Calculations on the decomposition of adsorbed Zn(acac) to adsorbed Zn and adsorbed acac on the (0001) surface of ruthenium (acac: acetylacetonate) with RPBE//rev-vdW-DF2 (remark: the saddle has no imaginary mode on a rigid slab) yield an activation energy (Ea) relative to the adsorbed reactant state of 0.03 eV.
With r²SCAN+rVV10 on rescaled rev-vdW-DF2 geometries, we obtain for Ti in place of one Ni atom 2.1 Å below the Al/Ni-terminated NiAl(110) surface (remark: the same calculation in rev-vdW-DF2 missed its lab check on pure metals) a substitution energy of Ti for Ni relative to solid Ti and ferromagnetic bulk Ni of 1.49 eV and a segregation energy relative to the equivalent site 4.2 Å below the surface (negative if this site is favored) of -0.28 eV.
Calculations on Mgᵢ in fluorite calcium fluoride with r²SCAN (remark: the guest may have taken a host atom's site) yield a minimum Mg–F interatomic distance in charge state 0 of 2.07 Å.
Calculations on the dissociation of adsorbed CH₃OH into adsorbed CH₂OH and H on Co(0001) with r²SCAN+rVV10//rev-vdW-DF2 (remark: not checked against measurements) yield a surface reaction energy ΔE, each adsorbate in its own cell of -0.05 eV.